Simulation summary

dissociative attachment of an electron to an isolated MoO₂Cl₂(thf) molecule to give atomic chlorine and a MoO₂Cl(thf)⁻ anion made up of loosely bound fragments, thf: tetrahydrofuran by PBE0-D3(BJ)//ωB97X-D3(BJ) (remark: not checked against measurements; a ground state's spin is unsure) -> thermochemical threshold energy at 0 K 1.92 eV
c-boron nitride, B-on-N antisite defect (BN), total spin moment of 0 μB in the +4 charge state and 1 μB in the +3 charge state by HSE06 hybrid DFT (remark: one charge is never the lowest (negative U); an unsure charge correction) -> transition level above valence band (+4/+3) 0.71 eV, transition level below conduction band (+4/+3) 5.08 eV
silicon, As-Se pair (AsSi–SeSi), charge 0, spin 1/2, about C3v symmetry, nucleus: Si with 4 Si at 2.36 Å, 4.46 Å from the atom with the most spin, mean of 3 alike by HSE06 hybrid DFT (remark: probably depends on the cell's size; the isotropic part lacks core polarization) -> principal ²⁹Si hyperfine value (smallest in size) -12.9 MHz, principal ²⁹Si hyperfine value (middle in size) -13.1 MHz, principal ²⁹Si hyperfine value (largest in size) -13.2 MHz
SiH3CH3 adsorbed on Si-terminated C54-TiSi2(111) precovered with 3.9 (Cp) per nm², 1.82 nm² cell by optB88-vdW//rev-vdW-DF2 (remark: the same calculation in rev-vdW-DF2 missed its lab check on clean surfaces; the layer has a lower arrangement that the search missed; the clean surface's cell may differ in width; it binds differently on the clean surface) -> change in adsorption energy from the clean surface (positive if weaker) -0.01 eV
Hf₀.₅Zr₀.₅O₂:Sr (Pca2₁, 3.12% cation-site substitution, 1.56% of O sites vacant for charge balance), (111) film, -3% biaxial strain, Zr₁₆Hf₁₅SrO₆₃ SQS cell, homogeneous polarization switching via Pbcm with O crossing the cation planes by r2SCAN+rVV10 (remark: not checked against measurements) -> switching barrier 117.1 meV per formula unit, energy of the reversed state relative to the start, with the dopants left in place -2.2 meV per formula unit, spontaneous polarization (half the charge switched along c) 62.1 μC/cm², spontaneous polarization (normal to the film) 37.5 μC/cm²
antiferrodistortive strontium titanate, Mn substitutional on Ti (MnTi), charge -1, spin 2, about C1 symmetry, nucleus: O with 1 Ti at 1.93 Å, 1 Mn at 1.95 Å and 4 Sr at 2.62 to 2.87 Å, 1.95 Å from the atom with the most spin by r2SCAN on HSE06 geometries (remark: some of the distortion may be the host's own) -> quadrupole coupling eQVzz/h of ¹⁷O -2.79 MHz, net spin on the atom (in its Voronoi cell) 0.031 electrons
transition state of the gas-phase ligand exchange MoCp2Cl2 + AlH3 → MoHCpCl2 + AlH2Cp, elementary step 2/2, S = 1 spin surface by ωB97X-D3(BJ) -> Al-C distance (bond that the reaction forms) 2.08 Å, Al-C Mayer bond order (bond that the reaction forms) 1.30
rock-salt MgO co-substituted on the Mg site by 2 Sc and 2 Li in 16 formula units, most stable configuration found, cell and ions fully relaxed, C2/m symmetry by DFT-LDA (remark: not checked against measurements) -> theoretical band gap 4.53 eV